| crystal | system | method | remark | isotropic ⁶⁹Ga hyperfine coupling [MHz] | principal ⁶⁹Ga hyperfine value (smallest in size) [MHz] | principal ⁶⁹Ga hyperfine value (middle in size) [MHz] | principal ⁶⁹Ga hyperfine value (largest in size) [MHz] |
|---|---|---|---|---|---|---|---|
| Ga-Zn-O in the amorphous phase (Ga:Zn at. ratio 2:1) | Ga atom (neighbours O at 1.79, 1.89, 1.89 and 1.89 Å; nearest metal Ga at 2.84 Å; 4.25 Å from the defect) at an O vacancy (charge +1; the missing O was bonded to 3 Ga; nearest metals Ga at 1.8 Å, Ga at 1.9 Å, Ga at 2.7 Å, Ga at 3.4 Å and Zn at 3.4 Å) | r²SCAN | not checked against measurements; a learned potential made the glass; this method's Ga and In couplings were 30 to 70% too small in two measured radicals; the isotropic part lacks core polarization; this form is never the stable one in HSE06 | 95.0 | 92.0 | 92.0 | 100 |
| amorphous In-Ga oxide (In:Ga = 1:5) | Ga atom (neighbours O at 1.83, 1.83, 1.85 and 1.97 Å; nearest metal Ga at 3.04 Å; 4.5 Å from the defect) at an O vacancy holding two H (charge +1; as H2; the missing O was bonded to 3 Ga; nearest metals Ga at 2.2 Å, Ga at 2.2 Å, Ga at 2.5 Å, In at 3.5 Å and Ga at 3.7 Å) | r²SCAN | not checked against measurements; a learned potential made the glass; it may ionize in a larger cell; this method's Ga and In couplings were 30 to 70% too small in two measured radicals; the isotropic part lacks core polarization; this form is never the stable one in HSE06 | 53.5 | 51.9 | 52.1 | 56.4 |
| Ga-Zn-O in the amorphous phase (Ga:Zn at. ratio 5:1) | Ga atom (neighbours O at 1.78, 1.85, 1.86 and 1.88 Å; nearest metal Ga at 3.05 Å; 2.3 Å from the defect) at an O vacancy holding two H (charge +1; as unbonded H and H on metal; the missing O was bonded to 3 Ga; nearest metals Ga at 1.7 Å, Ga at 2.1 Å, Ga at 2.5 Å, Ga at 3.0 Å and Ga at 3.4 Å) | r²SCAN | a learned potential made the glass; this method's Ga and In couplings were 30 to 70% too small in two measured radicals; the isotropic part lacks core polarization; this form is never the stable one in HSE06 | -111 | -106 | -112 | -114 |
| non-crystalline In–Ga–Zn oxide with [In]:[Ga]:[Zn] = 1:4:1 | Ga atom (neighbours O at 1.83, 1.88, 1.89 and 1.90 Å; nearest metal Zn at 2.94 Å; 2.71 Å from the defect) at interstitial H (charge 0; as H on metal; nearest metals Zn at 1.7 Å, Ga at 2.1 Å, Ga at 2.6 Å, Ga at 2.7 Å and Ga at 3.1 Å) | HSE06 on r2SCAN geometries | a learned potential made the glass; this method's Ga and In couplings were 30 to 70% too small in two measured radicals; the isotropic part lacks core polarization; this form is never the stable one in HSE06 | -24.0 | -23.4 | -23.8 | -24.7 |
| amorphous Ga-Zn oxide (Ga:Zn = 1:1) | Ga atom (neighbours O at 1.77 and 1.83 Å; H at 1.75 Å; nearest metal Zn at 2.62 Å; 1.63 Å from the defect) with the most spin in its sphere at an O vacancy holding one H (charge 0; as H on metal; the missing O was bonded to 2 Ga and 1 Zn; nearest metals Ga at 1.6 Å, Ga at 1.9 Å, Zn at 2.5 Å, Zn at 3.0 Å and Zn at 3.3 Å) | LAK on r2SCAN geometries | not checked against measurements; a learned potential made the glass; the isotropic part lacks core polarization; this form is never the stable one in HSE06 | 2093 | 2010 | 2018 | 2252 |
| amorphous form of Ga₂O₃ | Ga atom (neighbours O at 1.83, 1.90, 2.00 and 2.03 Å; nearest metal Ga at 2.74 Å; 1.71 Å from the defect) at an O vacancy (charge +1; the missing O was bonded to 3 Ga; nearest metals Ga at 1.7 Å, Ga at 1.7 Å, Ga at 1.8 Å, Ga at 3.7 Å and Ga at 3.7 Å) | HSE06 on r2SCAN geometries | not checked against measurements; a learned potential made the glass; this method's Ga and In couplings were 30 to 70% too small in two measured radicals; the isotropic part lacks core polarization; this form is never the stable one in HSE06 | 1127 | 1084 | 1087 | 1210 |
| amorphous InGaZnO4 (cooled at 270 K/ps) | Ga atom (neighbours O at 1.87, 1.92, 1.98, 1.99 and 2.06 Å; nearest metal In at 3.00 Å; 4.92 Å from the defect) at an O vacancy (charge +1; the missing O was bonded to 1 In, 1 Ga and 2 Zn; nearest metals Ga at 1.8 Å, In at 2.1 Å, Zn at 2.3 Å, Zn at 2.5 Å and In at 3.6 Å) | LAK on r2SCAN geometries | not checked against measurements; a learned potential made the glass; the isotropic part lacks core polarization; this form is never the stable one in HSE06 | 74.4 | 71.4 | 71.5 | 80.3 |
| non-crystalline In–Ga–Zn oxide with [In]:[Ga]:[Zn] = 4:2:3 | Ga atom (neighbours O at 1.82, 1.84 and 1.86 Å; nearest metal Zn at 2.81 Å; 1.65 Å from the defect) with the most spin in its sphere at an O vacancy (charge +1; the missing O was bonded to 1 In, 1 Ga and 1 Zn; nearest metals Ga at 1.7 Å, In at 2.0 Å, Zn at 2.3 Å, In at 3.2 Å and Zn at 3.4 Å) | HSE06 on r2SCAN geometries | not checked against measurements; a learned potential made the glass; this method's Ga and In couplings were 30 to 70% too small in two measured radicals; the isotropic part lacks core polarization; this form is never the stable one in HSE06 | 1096 | 1032 | 1035 | 1222 |